DFT results

- brookite titanium(IV) oxide, [010] axis strained uniaxially by +1.5%: PET-OMAD-S+D3(BJ) (machine-learned potential) strain energy per atom 1.161 meV atom⁻¹, uniaxial stress (+ tensile, − compressive) 2.455 GPa
- AuAlS$_2$ (space group #194): DFT (PBE) formation energy per atom -0.73 eV atom⁻¹